Relaxed structures from a DFT study of Co substituting for Si at the (113) twin boundary in C54 TiSi2

They can include metastable forms and reference structures, such as a clean host or a free molecule. Learned potentials proposed many of the starting structures, and made any amorphous part.

A periodic cell (1 Co, 95 Si and 48 Ti atoms, net moment 1.5 μB), relaxed in r2SCAN with the first 20 atoms held:
144
Lattice="9.5151 0 0 3.6002 7.5218 0 0 0 28.5201" pbc="T T T"
Si 4.846 6.03 0.62
Si 9.604 6.03 0.62
Si 2.332 2.714 0.798
Si 7.089 2.714 0.798
Si 7.17 7.119 0.988
Si 11.927 7.119 0.988
Ti 4.736 3.611 1.325
Ti 9.494 3.611 1.325
Ti 1.089 0.76 1.959
Ti 5.847 0.76 1.959
Si 5.851 3.106 26.731
Si 10.609 3.106 26.731
Si 4.641 5.986 26.879
Si 9.398 5.986 26.879
Ti 3.598 1.864 27.319
Ti 8.355 1.864 27.319
Si 1.187 0.91 28.019
Si 5.945 0.91 28.019
Ti 2.397 4.916 28.019
Ti 7.155 4.916 28.019
Si 2.339 4.867 2.136
Si 7.097 4.867 2.135
Si 3.518 1.896 2.766
Si 8.275 1.897 2.766
Si 4.779 5.922 3.017
Si 9.538 5.922 3.017
Si 5.915 3.074 3.515
Si 10.673 3.074 3.516
Ti 7.123 7.053 3.672
Ti 11.881 7.054 3.672
Ti 3.515 4.163 4.314
Ti 8.271 4.164 4.314
Si 1.104 0.72 4.5
Si 5.862 0.719 4.499
Si 5.906 5.325 5.135
Si 10.664 5.324 5.134
Si 3.548 1.812 5.276
Si 8.304 1.814 5.276
Si 3.57 6.432 5.852
Si 8.327 6.434 5.854
Ti 5.904 2.957 6.057
Ti 10.662 2.956 6.057
Ti 2.317 0.058 6.644
Ti 7.075 0.058 6.644
Si 3.499 4.119 6.86
Si 8.258 4.12 6.858
Si 4.667 1.208 7.437
Si 9.425 1.207 7.433
Si 5.941 5.219 7.63
Si 10.698 5.219 7.63
Si 2.36 2.318 8.191
Si 7.12 2.32 8.187
Ti 3.528 6.374 8.4
Ti 8.289 6.376 8.405
Ti 4.713 3.462 9.01
Ti 9.467 3.468 9.007
Si 2.279 0.008 9.193
Si 7.031 0.011 9.193
Si 2.3 4.628 9.814
Si 7.064 4.63 9.816
Si 9.479 1.097 9.942
Si 4.732 1.095 9.958
Si 4.752 5.726 10.538
Si 9.511 5.731 10.559
Ti 2.297 2.274 10.727
Ti 7.052 2.278 10.723
Ti 7.104 6.843 11.338
Ti 11.865 6.828 11.324
Si 4.69 3.466 11.582
Si 9.424 3.471 11.572
Si 1.138 0.454 12.104
Si 5.894 0.469 12.132
Si 2.428 4.436 12.447
Si 7.179 4.453 12.45
Si 8.41 1.523 12.61
Si 3.647 1.562 12.652
Ti 4.685 5.663 13.093
Ti 9.437 5.668 13.151
Ti 10.654 2.595 13.666
Ti 5.924 2.62 13.761
Si 11.814 6.6 13.758
Si 7.012 6.718 13.775
Si 3.383 1.502 14.926
Si 8.253 1.49 14.877
Si 6.074 4.825 15.045
Si 10.803 4.675 15.149
Si 1.08 0.365 15.205
Si 5.975 0.383 15.242
Ti 3.696 3.926 15.588
Ti 8.405 3.889 15.61
Co 1.529 2.563 16.2
Ti 7.339 6.746 16.229
Ti 12.031 6.739 16.202
Si 6.034 2.647 16.382
Si 4.864 5.634 17.018
Si 9.624 5.614 17.047
Si 8.471 1.613 17.232
Si 3.578 1.614 17.299
Si 2.436 4.362 17.746
Si 7.235 4.442 17.777
Ti 1.262 0.454 17.925
Ti 6.022 0.463 17.925
Ti 4.88 3.352 18.57
Ti 9.642 3.36 18.563
Si 12.027 6.778 18.742
Si 7.264 6.803 18.759
Si 2.453 2.216 19.374
Si 7.258 2.191 19.362
Si 4.815 5.708 19.524
Si 9.587 5.705 19.539
Si 4.814 1.085 20.103
Si 9.549 1.082 20.087
Ti 2.459 4.57 20.307
Ti 7.216 4.561 20.31
Ti 6.041 7.465 20.895
Ti 10.807 7.467 20.891
Si 4.849 3.406 21.11
Si 9.613 3.407 21.109
Si 3.687 6.32 21.687
Si 8.441 6.321 21.686
Si 2.408 2.308 21.874
Si 7.16 2.305 21.871
Si 5.984 5.207 22.438
Si 10.745 5.206 22.438
Ti 9.565 1.151 22.647
Ti 4.805 1.15 22.65
Ti 3.626 4.065 23.258
Ti 8.382 4.065 23.254
Si 6.05 7.517 23.44
Si 10.809 7.516 23.438
Si 6.024 2.901 24.063
Si 10.782 2.902 24.064
Si 3.588 6.433 24.203
Si 8.347 6.432 24.203
Si 3.569 1.799 24.779
Si 8.327 1.797 24.777
Ti 6.01 5.25 24.976
Ti 10.768 5.252 24.976
Ti 1.215 0.697 25.583
Ti 5.973 0.697 25.583
Si 3.621 4.059 25.829
Si 8.379 4.058 25.827
Si 7.162 7.058 26.369
Si 11.92 7.057 26.371

A slab (1 Co, 95 Si and 48 Ti atoms, net moment 0.9 μB), relaxed in r2SCAN with the first 20 atoms held:
144
Lattice="9.5151 0 0 3.6002 7.5218 0 0 0 40.75" pbc="T T F"
Si 5.832 3.123 18.405
Si 10.589 3.123 18.405
Si 4.633 6.003 18.535
Si 9.391 6.003 18.535
Ti 3.577 1.875 18.972
Ti 8.335 1.875 18.972
Si 1.158 0.936 19.682
Si 5.915 0.936 19.682
Ti 2.395 4.929 19.682
Ti 7.152 4.929 19.682
Si 4.847 6.037 20.796
Si 9.605 6.037 20.796
Si 2.337 2.722 20.983
Si 7.095 2.722 20.983
Si 7.171 7.128 21.169
Si 11.928 7.128 21.169
Ti 4.743 3.61 21.492
Ti 9.501 3.61 21.492
Ti 1.103 0.764 22.145
Ti 5.861 0.764 22.145
Si 5.967 4.874 6.506
Si 10.586 4.83 6.563
Si 4.74 1.339 6.761
Si 7.163 1.278 6.843
Si 4.768 7.02 6.865
Co 2.513 1.311 7.043
Ti 8.291 3.844 7.274
Ti 3.618 3.858 7.265
Ti 11.961 6.676 7.847
Ti 7.205 6.731 7.881
Si 10.759 2.839 8.011
Si 5.938 2.982 8.058
Si 9.562 5.654 8.598
Si 4.859 5.53 8.747
Si 8.403 1.558 8.877
Si 3.578 1.608 8.976
Si 2.39 4.466 9.441
Ti 1.209 0.47 9.523
Ti 5.944 0.51 9.494
Si 7.18 4.522 9.467
Ti 9.55 3.38 10.197
Ti 4.801 3.396 10.274
Si 11.948 6.813 10.382
Si 7.204 6.86 10.421
Si 2.384 2.214 11.037
Si 7.175 2.211 10.98
Si 4.756 5.747 11.223
Si 9.529 5.735 11.152
Si 9.505 1.091 11.738
Si 4.76 1.109 11.753
Ti 2.412 4.584 11.979
Ti 7.17 4.582 11.983
Ti 10.76 7.481 12.54
Ti 6.002 7.492 12.564
Si 4.816 3.421 12.794
Si 9.575 3.414 12.758
Si 8.405 6.338 13.335
Si 3.629 6.341 13.359
Si 2.357 2.323 13.546
Si 7.117 2.316 13.522
Si 5.944 5.227 14.102
Si 10.694 5.222 14.094
Ti 4.766 1.166 14.306
Ti 9.522 1.171 14.299
Ti 3.584 4.084 14.923
Ti 8.345 4.078 14.906
Si 2.417 0.011 15.105
Si 7.173 0.012 15.092
Si 5.994 2.912 15.72
Si 10.744 2.913 15.725
Si 8.319 6.448 15.858
Si 3.563 6.451 15.869
Si 3.538 1.815 16.438
Si 8.297 1.811 16.436
Ti 5.988 5.262 16.633
Ti 10.746 5.265 16.63
Ti 1.189 0.714 17.247
Ti 5.946 0.712 17.243
Si 3.605 4.074 17.488
Si 8.363 4.074 17.482
Si 7.144 7.067 18.028
Si 11.899 7.069 18.03
Si 2.359 4.873 22.313
Si 7.117 4.873 22.314
Si 3.531 1.902 22.947
Si 8.288 1.902 22.947
Si 4.797 5.929 23.193
Si 9.555 5.929 23.192
Si 5.938 3.076 23.69
Si 10.696 3.076 23.69
Ti 7.149 7.059 23.85
Ti 11.906 7.059 23.85
Ti 3.537 4.167 24.487
Ti 8.294 4.167 24.487
Si 1.135 0.722 24.682
Si 5.892 0.722 24.682
Si 5.936 5.321 25.294
Si 10.693 5.321 25.295
Si 3.59 1.814 25.456
Si 8.347 1.814 25.456
Si 3.602 6.434 26.025
Si 8.36 6.434 26.025
Ti 5.945 2.955 26.239
Ti 10.702 2.955 26.239
Ti 2.353 0.064 26.827
Ti 7.111 0.064 26.827
Si 3.537 4.113 27.023
Si 8.295 4.113 27.023
Si 4.709 1.211 27.62
Si 9.466 1.211 27.62
Si 5.956 5.232 27.771
Si 10.714 5.232 27.771
Si 2.409 2.305 28.387
Si 7.166 2.305 28.387
Ti 3.584 6.38 28.567
Ti 8.342 6.38 28.567
Ti 4.761 3.462 29.155
Ti 9.518 3.462 29.155
Si 5.946 7.505 29.391
Si 10.704 7.505 29.391
Si 2.343 4.603 29.873
Si 7.101 4.603 29.873
Si 4.792 1.081 30.144
Si 9.55 1.081 30.144
Si 4.756 5.742 30.722
Si 9.514 5.742 30.722
Ti 2.425 2.243 30.959
Ti 7.183 2.243 30.959
Ti 7.084 6.908 31.614
Ti 11.841 6.908 31.614
Si 4.835 3.434 31.695
Si 9.592 3.434 31.695
Si 2.54 4.46 32.239
Si 7.297 4.46 32.239
Si 1.028 0.502 32.331
Si 5.785 0.502 32.331
Si 3.874 1.882 33.248
Si 8.632 1.882 33.248
Ti 4.718 5.644 33.245
Ti 9.476 5.644 33.245
Ti 1.47 2.779 33.714
Ti 6.227 2.779 33.714
Si 7.046 5.504 34.253
Si 11.804 5.504 34.253

A slab (96 Si and 48 Ti atoms), relaxed in r2SCAN with the first 20 atoms held:
144
Lattice="9.5151 0 0 3.6002 7.5218 0 0 0 40.75" pbc="T T F"
Si 5.832 3.123 18.405
Si 10.589 3.123 18.405
Si 4.633 6.003 18.535
Si 9.391 6.003 18.535
Ti 3.577 1.875 18.972
Ti 8.335 1.875 18.972
Si 1.158 0.936 19.682
Si 5.915 0.936 19.682
Ti 2.395 4.929 19.682
Ti 7.152 4.929 19.682
Si 4.847 6.037 20.796
Si 9.605 6.037 20.796
Si 2.337 2.722 20.983
Si 7.095 2.722 20.983
Si 7.171 7.128 21.169
Si 11.928 7.128 21.169
Ti 4.743 3.61 21.492
Ti 9.501 3.61 21.492
Ti 1.103 0.764 22.145
Ti 5.861 0.764 22.145
Si 5.93 4.863 6.504
Si 10.603 4.818 6.572
Si 4.9 1.103 6.805
Si 2.461 1.412 6.847
Si 7.35 1.352 6.836
Si 4.719 6.95 6.768
Ti 3.591 3.808 7.268
Ti 8.272 3.87 7.274
Ti 7.168 6.714 7.884
Ti 11.962 6.69 7.85
Si 5.926 2.917 8.047
Si 10.655 2.905 8.069
Si 9.546 5.672 8.58
Si 4.834 5.536 8.714
Si 8.447 1.573 8.902
Si 3.616 1.573 8.977
Si 2.377 4.478 9.436
Ti 1.223 0.468 9.515
Ti 5.971 0.507 9.492
Si 7.156 4.517 9.459
Ti 9.541 3.405 10.247
Ti 4.79 3.387 10.258
Si 7.216 6.829 10.424
Si 11.96 6.821 10.384
Si 2.384 2.215 11.037
Si 7.179 2.216 10.984
Si 4.756 5.741 11.215
Si 9.533 5.755 11.155
Si 4.76 1.109 11.742
Si 9.514 1.094 11.738
Ti 2.409 4.588 11.977
Ti 7.172 4.582 11.983
Ti 10.764 7.487 12.544
Ti 6.004 7.493 12.553
Si 4.815 3.422 12.788
Si 9.571 3.421 12.777
Si 8.406 6.342 13.336
Si 3.635 6.34 13.353
Si 2.361 2.323 13.542
Si 7.116 2.319 13.523
Si 5.944 5.226 14.099
Si 10.698 5.226 14.097
Ti 4.766 1.169 14.303
Ti 9.522 1.17 14.301
Ti 3.586 4.084 14.922
Ti 8.343 4.08 14.914
Si 2.417 0.015 15.099
Si 7.172 0.015 15.093
Si 5.992 2.912 15.719
Si 10.743 2.914 15.726
Si 3.565 6.451 15.867
Si 8.319 6.452 15.857
Si 3.539 1.815 16.437
Si 8.296 1.813 16.436
Ti 5.989 5.264 16.631
Ti 10.745 5.265 16.63
Ti 1.19 0.715 17.245
Ti 5.947 0.713 17.244
Si 3.605 4.074 17.487
Si 8.363 4.074 17.485
Si 7.144 7.068 18.027
Si 11.901 7.068 18.03
Si 2.358 4.873 22.314
Si 7.116 4.873 22.313
Si 3.53 1.903 22.947
Si 8.287 1.903 22.947
Si 4.795 5.928 23.192
Si 9.553 5.928 23.192
Si 5.936 3.077 23.691
Si 10.694 3.077 23.691
Ti 7.146 7.059 23.85
Ti 11.904 7.059 23.85
Ti 3.535 4.167 24.488
Ti 8.292 4.168 24.488
Si 1.133 0.722 24.682
Si 5.89 0.722 24.682
Si 5.933 5.322 25.295
Si 10.69 5.322 25.295
Si 3.587 1.814 25.456
Si 8.344 1.814 25.456
Si 3.598 6.434 26.026
Si 8.356 6.435 26.026
Ti 5.941 2.955 26.239
Ti 10.698 2.955 26.239
Ti 2.349 0.064 26.827
Ti 7.107 0.064 26.827
Si 3.533 4.113 27.024
Si 8.291 4.113 27.024
Si 4.704 1.212 27.621
Si 9.462 1.212 27.621
Si 5.951 5.232 27.771
Si 10.708 5.232 27.771
Si 2.403 2.306 28.389
Si 7.161 2.306 28.389
Ti 3.578 6.381 28.567
Ti 8.336 6.381 28.567
Ti 4.755 3.463 29.156
Ti 9.513 3.463 29.156
Si 5.94 7.505 29.392
Si 10.698 7.505 29.392
Si 2.337 4.604 29.874
Si 7.095 4.604 29.874
Si 4.786 1.081 30.145
Si 9.543 1.081 30.145
Si 4.749 5.743 30.724
Si 9.507 5.743 30.724
Ti 2.418 2.244 30.96
Ti 7.175 2.244 30.96
Ti 7.077 6.909 31.616
Ti 11.834 6.909 31.616
Si 4.826 3.434 31.697
Si 9.584 3.434 31.697
Si 2.531 4.461 32.241
Si 7.289 4.461 32.241
Si 1.02 0.502 32.332
Si 5.778 0.502 32.332
Si 3.867 1.88 33.249
Si 8.624 1.88 33.249
Ti 4.71 5.644 33.246
Ti 9.468 5.644 33.246
Ti 1.463 2.779 33.715
Ti 6.22 2.779 33.715
Si 7.038 5.505 34.255
Si 11.795 5.504 34.255

A slab (1 Co, 95 Si and 48 Ti atoms), relaxed in r2SCAN with the first 20 atoms held:
144
Lattice="9.5151 0 0 3.6002 7.5218 0 0 0 40.75" pbc="T T F"
Si 5.832 3.123 18.405
Si 10.589 3.123 18.405
Si 4.633 6.003 18.535
Si 9.391 6.003 18.535
Ti 3.577 1.875 18.972
Ti 8.335 1.875 18.972
Si 1.158 0.936 19.682
Si 5.915 0.936 19.682
Ti 2.395 4.929 19.682
Ti 7.152 4.929 19.682
Si 4.847 6.037 20.796
Si 9.605 6.037 20.796
Si 2.337 2.722 20.983
Si 7.095 2.722 20.983
Si 7.171 7.128 21.169
Si 11.928 7.128 21.169
Ti 4.743 3.61 21.492
Ti 9.501 3.61 21.492
Ti 1.103 0.764 22.145
Ti 5.861 0.764 22.145
Si 5.791 4.974 6.488
Si 4.737 1.248 6.795
Si 7.229 1.326 6.804
Si 9.602 6.462 6.789
Si 4.745 7.389 6.973
Ti 3.626 3.793 7.261
Ti 8.27 3.954 7.278
Co 10.71 4.43 7.594
Si 1.257 2.267 7.792
Ti 7.197 6.697 7.855
Ti 11.943 6.693 7.874
Si 5.964 2.985 8.034
Si 4.83 5.582 8.661
Si 3.46 1.642 8.849
Si 8.397 1.538 8.895
Si 9.387 5.613 8.929
Ti 5.932 0.542 9.435
Si 2.482 4.538 9.428
Si 7.131 4.527 9.484
Ti 1.218 0.44 9.612
Ti 9.585 3.361 10.144
Ti 4.794 3.366 10.248
Si 7.206 6.847 10.412
Si 11.937 6.829 10.407
Si 2.436 2.209 11.036
Si 7.184 2.212 10.983
Si 4.762 5.731 11.197
Si 9.559 5.694 11.288
Si 4.769 1.101 11.726
Si 9.496 1.113 11.752
Ti 2.411 4.583 11.961
Ti 7.166 4.586 11.991
Ti 5.996 7.49 12.556
Ti 10.766 7.5 12.567
Si 9.571 3.413 12.749
Si 4.81 3.425 12.777
Si 3.637 6.335 13.353
Si 8.375 6.345 13.366
Si 2.353 2.326 13.536
Si 7.117 2.33 13.528
Si 5.932 5.224 14.103
Si 10.703 5.223 14.096
Ti 4.766 1.169 14.298
Ti 9.519 1.173 14.302
Ti 3.587 4.079 14.919
Ti 8.349 4.081 14.91
Si 2.415 0.013 15.1
Si 7.172 0.016 15.103
Si 5.991 2.913 15.72
Si 10.748 2.911 15.724
Si 3.563 6.447 15.865
Si 8.317 6.449 15.871
Si 3.538 1.815 16.435
Si 8.297 1.814 16.437
Ti 5.986 5.263 16.635
Ti 10.744 5.263 16.629
Ti 1.188 0.713 17.245
Ti 5.946 0.715 17.247
Si 3.606 4.072 17.488
Si 8.361 4.075 17.484
Si 7.141 7.069 18.029
Si 11.899 7.067 18.031
Si 2.359 4.873 22.314
Si 7.116 4.873 22.313
Si 3.531 1.902 22.946
Si 8.288 1.903 22.947
Si 4.797 5.929 23.192
Si 9.555 5.929 23.192
Si 5.937 3.076 23.69
Si 10.695 3.077 23.69
Ti 7.148 7.059 23.85
Ti 11.906 7.059 23.849
Ti 3.536 4.167 24.487
Ti 8.294 4.167 24.487
Si 1.134 0.722 24.681
Si 5.892 0.722 24.681
Si 5.935 5.322 25.294
Si 10.693 5.322 25.294
Si 3.589 1.814 25.456
Si 8.346 1.814 25.456
Si 3.601 6.434 26.025
Si 8.359 6.434 26.025
Ti 5.944 2.955 26.239
Ti 10.702 2.955 26.239
Ti 2.353 0.064 26.827
Ti 7.11 0.064 26.827
Si 3.537 4.113 27.023
Si 8.294 4.113 27.023
Si 4.708 1.211 27.62
Si 9.466 1.211 27.62
Si 5.955 5.232 27.771
Si 10.713 5.232 27.771
Si 2.408 2.306 28.387
Si 7.165 2.306 28.387
Ti 3.583 6.38 28.566
Ti 8.341 6.38 28.567
Ti 4.76 3.462 29.155
Ti 9.517 3.463 29.155
Si 5.945 7.505 29.391
Si 10.703 7.505 29.391
Si 2.342 4.604 29.873
Si 7.1 4.604 29.873
Si 4.791 1.081 30.144
Si 9.549 1.081 30.144
Si 4.755 5.742 30.722
Si 9.513 5.742 30.722
Ti 2.424 2.243 30.959
Ti 7.181 2.243 30.959
Ti 7.083 6.909 31.614
Ti 11.841 6.909 31.614
Si 4.834 3.434 31.695
Si 9.591 3.434 31.695
Si 2.539 4.46 32.239
Si 7.296 4.46 32.239
Si 1.027 0.502 32.33
Si 5.784 0.502 32.33
Si 3.873 1.882 33.248
Si 8.631 1.882 33.248
Ti 4.718 5.644 33.245
Ti 9.475 5.644 33.245
Ti 1.469 2.779 33.713
Ti 6.227 2.779 33.713
Si 7.045 5.504 34.253
Si 11.803 5.504 34.253

A slab (1 Co, 95 Si and 48 Ti atoms, net moment 0.9 μB), relaxed in r2SCAN with the first 20 atoms held:
144
Lattice="9.5151 0 0 3.6002 7.5218 0 0 0 40.75" pbc="T T F"
Si 5.832 3.123 18.405
Si 10.589 3.123 18.405
Si 4.633 6.003 18.535
Si 9.391 6.003 18.535
Ti 3.577 1.875 18.972
Ti 8.335 1.875 18.972
Si 1.158 0.936 19.682
Si 5.915 0.936 19.682
Ti 2.395 4.929 19.682
Ti 7.152 4.929 19.682
Si 4.847 6.037 20.796
Si 9.605 6.037 20.796
Si 2.337 2.722 20.983
Si 7.095 2.722 20.983
Si 7.171 7.128 21.169
Si 11.928 7.128 21.169
Ti 4.743 3.61 21.492
Ti 9.501 3.61 21.492
Ti 1.103 0.764 22.145
Ti 5.861 0.764 22.145
Si 10.762 4.859 6.487
Si 5.883 4.779 6.622
Si 9.469 1.268 6.721
Si 2.361 1.235 6.867
Si 9.583 6.939 6.856
Co 4.653 1.229 7.013
Ti 3.581 3.759 7.302
Ti 8.396 3.939 7.263
Ti 7.209 6.65 7.896
Ti 11.998 6.694 7.867
Si 6.08 2.725 7.959
Si 10.691 2.946 8.053
Si 4.806 5.63 8.615
Si 8.24 1.683 8.798
Si 9.684 5.541 8.775
Si 3.582 1.54 8.992
Si 7.127 4.473 9.434
Ti 1.177 0.529 9.468
Ti 5.96 0.472 9.506
Si 2.436 4.5 9.464
Ti 4.807 3.39 10.217
Ti 9.545 3.384 10.256
Si 7.202 6.816 10.415
Si 11.969 6.851 10.399
Si 2.379 2.213 11.031
Si 7.179 2.198 11.021
Si 4.775 5.738 11.168
Si 9.509 5.737 11.224
Si 4.755 1.1 11.735
Si 9.504 1.11 11.738
Ti 2.416 4.584 11.984
Ti 7.171 4.579 11.98
Ti 10.763 7.492 12.549
Ti 6.003 7.485 12.556
Si 4.814 3.421 12.761
Si 9.572 3.421 12.787
Si 3.646 6.34 13.336
Si 8.387 6.339 13.359
Si 2.364 2.316 13.54
Si 7.112 2.324 13.534
Si 5.942 5.223 14.097
Si 10.702 5.225 14.099
Ti 4.765 1.169 14.3
Ti 9.525 1.166 14.302
Ti 3.588 4.08 14.913
Ti 8.341 4.083 14.92
Si 2.415 0.011 15.098
Si 7.175 0.015 15.099
Si 5.989 2.911 15.724
Si 10.747 2.913 15.722
Si 3.563 6.45 15.858
Si 8.323 6.449 15.87
Si 3.539 1.812 16.436
Si 8.296 1.815 16.436
Ti 5.987 5.263 16.631
Ti 10.746 5.263 16.631
Ti 1.189 0.713 17.244
Ti 5.948 0.714 17.245
Si 3.605 4.073 17.485
Si 8.363 4.073 17.488
Si 7.143 7.068 18.03
Si 11.903 7.068 18.026
Si 2.359 4.873 22.313
Si 7.116 4.873 22.314
Si 3.53 1.902 22.946
Si 8.288 1.902 22.947
Si 4.797 5.929 23.193
Si 9.555 5.929 23.192
Si 5.938 3.076 23.69
Si 10.695 3.076 23.69
Ti 7.149 7.059 23.85
Ti 11.906 7.059 23.85
Ti 3.537 4.167 24.487
Ti 8.294 4.167 24.487
Si 1.135 0.722 24.682
Si 5.892 0.722 24.682
Si 5.935 5.321 25.295
Si 10.693 5.321 25.294
Si 3.589 1.814 25.456
Si 8.347 1.814 25.456
Si 3.602 6.434 26.025
Si 8.359 6.434 26.025
Ti 5.944 2.955 26.239
Ti 10.702 2.955 26.239
Ti 2.353 0.063 26.827
Ti 7.111 0.064 26.827
Si 3.537 4.113 27.023
Si 8.294 4.113 27.023
Si 4.708 1.211 27.62
Si 9.466 1.211 27.62
Si 5.956 5.232 27.771
Si 10.713 5.232 27.771
Si 2.408 2.305 28.387
Si 7.166 2.305 28.387
Ti 3.584 6.38 28.567
Ti 8.341 6.38 28.567
Ti 4.76 3.462 29.155
Ti 9.518 3.462 29.155
Si 5.946 7.505 29.391
Si 10.703 7.505 29.391
Si 2.343 4.603 29.873
Si 7.1 4.603 29.873
Si 4.792 1.081 30.144
Si 9.55 1.081 30.144
Si 4.756 5.742 30.722
Si 9.514 5.742 30.722
Ti 2.424 2.243 30.959
Ti 7.182 2.243 30.959
Ti 7.084 6.908 31.614
Ti 11.841 6.908 31.614
Si 4.834 3.434 31.695
Si 9.592 3.434 31.695
Si 2.539 4.46 32.239
Si 7.297 4.46 32.239
Si 1.027 0.502 32.331
Si 5.785 0.502 32.331
Si 3.874 1.882 33.248
Si 8.631 1.882 33.248
Ti 4.718 5.644 33.245
Ti 9.476 5.644 33.245
Ti 1.469 2.779 33.714
Ti 6.227 2.779 33.714
Si 7.046 5.504 34.253
Si 11.804 5.504 34.253

A slab (1 Co, 95 Si and 48 Ti atoms, net moment 0.4 μB), relaxed in r2SCAN with the first 20 atoms held:
144
Lattice="9.5151 0 0 3.6002 7.5218 0 0 0 40.75" pbc="T T F"
Si 5.832 3.123 18.405
Si 10.589 3.123 18.405
Si 4.633 6.003 18.535
Si 9.391 6.003 18.535
Ti 3.577 1.875 18.972
Ti 8.335 1.875 18.972
Si 1.158 0.936 19.682
Si 5.915 0.936 19.682
Ti 2.395 4.929 19.682
Ti 7.152 4.929 19.682
Si 4.847 6.037 20.796
Si 9.605 6.037 20.796
Si 2.337 2.722 20.983
Si 7.095 2.722 20.983
Si 7.171 7.128 21.169
Si 11.928 7.128 21.169
Ti 4.743 3.61 21.492
Ti 9.501 3.61 21.492
Ti 1.103 0.764 22.145
Ti 5.861 0.764 22.145
Si 8.32 1.371 6.552
Si 5.976 4.751 6.739
Si 10.748 4.721 6.774
Si 1.156 0.281 7.045
Si 5.969 0.267 7.044
Ti 8.385 3.82 7.301
Ti 3.63 3.86 7.372
Ti 7.216 6.803 7.78
Ti 11.964 6.735 7.899
Si 1.255 2.574 7.969
Si 6.054 2.607 7.998
Si 4.789 5.722 8.598
Si 9.529 5.714 8.594
Si 3.543 1.64 8.784
Si 8.346 1.566 8.929
Si 2.394 4.501 9.438
Si 7.168 4.473 9.401
Ti 1.202 0.478 9.675
Ti 5.97 0.488 9.666
Ti 4.803 3.361 10.204
Ti 9.574 3.351 10.213
Si 7.209 6.828 10.365
Si 11.966 6.816 10.428
Si 2.473 2.216 10.994
Si 7.187 2.229 11.034
Si 4.761 5.72 11.159
Si 9.519 5.727 11.155
Si 4.73 1.105 11.77
Si 9.501 1.112 11.789
Ti 7.16 4.589 11.946
Ti 2.405 4.573 11.973
Ti 5.987 7.482 12.54
Ti 10.74 7.488 12.553
Si 4.801 3.422 12.762
Si 9.562 3.429 12.766
Si 3.638 6.334 13.342
Si 8.397 6.333 13.334
Si 2.358 2.323 13.525
Si 7.121 2.326 13.537
Si 5.946 5.219 14.087
Si 10.698 5.226 14.094
Ti 4.768 1.167 14.313
Ti 9.524 1.167 14.318
Ti 3.587 4.078 14.917
Ti 8.347 4.081 14.92
Si 2.417 0.011 15.093
Si 7.174 0.014 15.099
Si 5.988 2.917 15.716
Si 10.749 2.916 15.715
Si 3.559 6.448 15.859
Si 8.315 6.451 15.856
Si 3.535 1.814 16.438
Si 8.293 1.817 16.44
Ti 5.987 5.264 16.627
Ti 10.744 5.263 16.63
Ti 1.187 0.714 17.244
Ti 5.943 0.715 17.244
Si 3.605 4.074 17.486
Si 8.362 4.074 17.487
Si 7.143 7.067 18.028
Si 11.9 7.068 18.029
Si 2.358 4.873 22.313
Si 7.118 4.873 22.314
Si 3.531 1.902 22.945
Si 8.289 1.902 22.948
Si 4.797 5.93 23.192
Si 9.557 5.928 23.195
Si 5.938 3.076 23.688
Si 10.695 3.079 23.691
Ti 7.15 7.059 23.85
Ti 11.907 7.058 23.851
Ti 3.536 4.168 24.486
Ti 8.296 4.166 24.489
Si 1.135 0.724 24.678
Si 5.895 0.721 24.683
Si 5.937 5.319 25.288
Si 10.692 5.322 25.302
Si 3.591 1.82 25.453
Si 8.349 1.812 25.46
Si 3.605 6.435 26.026
Si 8.364 6.434 26.026
Ti 5.949 2.956 26.235
Ti 10.703 2.955 26.242
Ti 2.355 0.068 26.812
Ti 7.114 0.062 26.835
Si 3.537 4.114 27.022
Si 8.302 4.11 27.029
Si 4.707 1.214 27.611
Si 9.473 1.208 27.631
Si 5.952 5.233 27.755
Si 10.728 5.227 27.787
Si 2.414 2.309 28.4
Si 7.174 2.304 28.383
Ti 3.582 6.371 28.575
Ti 8.349 6.381 28.569
Ti 4.764 3.463 29.148
Ti 9.528 3.456 29.168
Si 5.913 7.519 29.343
Si 10.722 7.52 29.406
Si 7.096 4.578 29.837
Si 2.355 4.58 29.908
Si 4.843 1.095 30.13
Si 9.583 1.073 30.173
Si 4.772 5.719 30.718
Si 9.561 5.748 30.715
Ti 2.447 2.203 31.001
Ti 7.181 2.236 30.964
Ti 7.133 6.849 31.426
Ti 11.868 6.897 31.632
Si 4.879 3.433 31.667
Si 9.589 3.416 31.711
Si 7.361 4.489 32.199
Si 2.5 4.419 32.292
Si 1 0.509 32.458
Si 5.584 0.661 32.468
Si 8.562 1.818 33.204
Ti 9.449 5.746 33.231
Ti 4.712 5.589 33.266
Co 3.033 0.265 33.413
Si 3.881 2.377 33.613
Ti 1.356 2.758 33.774
Ti 6.308 3.003 33.779
Si 11.777 5.61 34.237
Si 7.048 5.618 34.257
